DFT results

With hybrid DFT (HSE06), we obtain for a normal Si–N bond at the polar-face nitrided SiO2/4H-SiC interfaces (1.2 Å into the 4H-SiC from interface 2, the C face, (000-1), of 4H-SiC against nitrided SiO2, total charge 0, reaction: among the atoms of Si-N + H2O, a step that breaks O-H and forms N-H and Si-O) (remark: one path at one site in one model; a more direct path may be much lower; not checked against measurements) an apparent activation energy relative to the separated neutral site and gas-phase H2O of 1.61 eV.